a-InGaZnO<sub>4</sub> at a low density of 5.24 g/cm³, O atom (bonded to 3 In; 2.86 Å from the defect) at interstitial H (charge +1; as a hydroxyl; nearest metals Zn at 2.4 Å, Zn at 2.5 Å, In at 2.7 Å, Ga at 3.5 Å and In at 3.6 Å) by r²SCAN (remark: such values missed their lab check; a learned potential made the glass) => ¹⁷O quadrupole coupling C_Q (eQV_zz/h) 5.55 MHz, quadrupolar asymmetry parameter η<sub>Q</sub> 0.10